DFT results

r2SCAN+rVV10 predicts that PbPr2Se4 in I-42d, tetragonal has a density of 7.22 g/cm³ and an energy above competing phases of 19 meV/atom. In experiments on PbPr2Se4 (cubic, I-43d), the density is 7.3531 g/cm³ (calculated from X-ray cell). r2SCAN predicts that Hf$_{7}$WO$_{16}$ in Fm$\bar{3}$m has an energy of formation of -3.47 eV per atom. r2SCAN predicts that the (2 0 $\bar{3}$) face of YRh$_{16}$Pt$_{7}$ in Cm has a surface energy of 2.21 J/m². r2SCAN predicts that NaGaSiO$_{4}$ in P6$_{3}$ has an energy of formation of -2.52 eV per atom. r2SCAN+U predicts that the neutral $\mathrm{V_{O}}$ defect in Lu$_{2}$Mn$_{3}$Sb$_{3}$O$_{14}$ in C2/m has a change of the net moment by a vacancy of 0.00 μB. LDA predicts that monoclinic HfO2 in P21/c has a mean surface energy of the equilibrium shape of 1.52 J/m², a share of the equilibrium shape on its main form of face of 49 %, a flatness of the equilibrium shape of 1.12, an elongation of the equilibrium shape of 1.06, a sphericity of the equilibrium shape of 0.89 and a formation energy of a 5 nm particle of -3.726 eV per atom. PBEsol predicts that the (20$\bar{2}$1) face of LaNi$_{3}$Cu$_{2}$ in P6/mmm (NSP calculation) has a surface energy of 1.80 J/m². r2SCAN+U gives α-MnSO$_{4}$ an energy of formation of -1.85 eV per atom. When MnSO4 (Cmcm) is measured, the formation enthalpy is -1065.3 kJ/mol (298 K). r2SCAN gives Lu$_{3}$B$_{5}$O$_{12}$ in Pmna a shear modulus of 124 GPa and a Young's modulus of 310 GPa. HSE06 gives Zn$_{2}$GeSiP$_{4}$ in I$\bar{4}$ an energy of formation of -0.34 eV per atom. r2SCAN gives Ba$_{3}$Si$_{6}$O$_{9}$N$_{4}$ in P3 a calculated band gap of 5.12 eV. r2SCAN, averaged at 300 K, over all directions predicts that Ca$_{2}$Ti$_{3}$O$_{8}$ in C2/m has a mean hole mass of 2.41 mₑ. r2SCAN predicts that the (11$\bar{2}$0) face of Hf$_{2}$ZnAl$_{3}$ in P6$_{3}$/mmc has a work function of 4.30 eV. r2SCAN predicts that Hf$_{3}$Ir$_{2}$In$_{3}$ in P$\bar{6}$2m has a shear modulus of 65 GPa and a Young's modulus of 169 GPa. r2SCAN+rVV10 gives the (1 1 0) face of Tl$_{3}$NbTe$_{4}$ in I$\bar{4}$3m an ionization potential of 5.08 eV. r2SCAN+rVV10 predicts that the (421) surface of zinc-blende GaP in F-43m has a surface energy of 1.23 J/m². In experiments on GaP (F-43m), the surface energy is 2.6 J/m² (single crystal, (100) face, indentation bend fracture). r2SCAN+U+rVV10 gives perovskite CaMoO$_{3}$ a bulk modulus of 182 GPa. r2SCAN gives ZrMoN$_{2}$ in P6$_{3}$/mmc a shear modulus of 181 GPa and a Young's modulus of 450 GPa. r2SCAN+rVV10 gives the (100) surface of Pb3TeO6 in C2/c a surface energy of 0.47 J/m². r2SCAN+rVV10 predicts that the (11-20) surface of YRh3 in P63/mmc has a surface energy of 2.33 J/m². r2SCAN predicts that ZrNbGa$_{6}$ in P4/mmm has a calculated band gap of 0.00 eV. HSE06 predicts that TiVO$_{4}$ in C222$_{1}$ has a volume of 11.1 Å³ per atom. r2SCAN gives the (112) surface of D022 NbAl3 in I4/mmm a surface energy of 1.83 J/m². r2SCAN predicts that the (2 0 $\bar{1}$) face of Na$_{3}$ZnSb$_{3}$ in C2/m (remark: on (20−1), O next to Na and Zn, H to Na and Sb) has a barrier to splitting adsorbed H2O in r2SCAN of 0.90 eV, a barrier to splitting gaseous H2O in r2SCAN of 0.29 eV and a transition-state energy for splitting H2O in r2SCAN of 0.286 eV.